Calculations on CaTi4Sn3O12 (P-1) with r²SCAN yield a cell volume per atom of 14 Å³/atom. Calculations on MgIrB (P6222) with r²SCAN yield a theoretical density of 9.99 g/cc, a ΔE vs. competing phases of -1 meV/atom, a cohesive energy (E_coh) of 5.50 eV per atom and a DOS at E_F of 0.24 per eV per atom.